DFT results

According to r2SCAN meta-GGA, NdCo3Ga2 (Cmmm) has a density of 8.18 g/cc, an energy above the convex hull of competing phases of 157 meV atom⁻¹ and a D(EF) of 0.37 per eV per atom.
At the r2SCAN meta-GGA level, a (001)-oriented surface of Li3Ni2As2Cl (No. 139) (nonmagnetic calculation) shows a γ_surf of 0.3 J m⁻².